crystal & space group & case & theory & result \\
\hline
InGaAl2P4 & Amm2 & -0.5% biaxial strain in the (001) plane & PET-OMAD-S (machine-learned potential) & strain energy E$_s$ 0.359 meV/atom; mean in-plane stress σ$_∥$ (positive = tensile) -0.536 GPa \\
tetragonal SrCu$_2$O$_2$ & I4$_1$/amd, no. 141 & ε_[110] = +0.8%, uniaxial & DFT (LDA) & strain energy E$_s$ 0.175 meV/atom; tension-positive uniaxial stress 0.518 GPa \\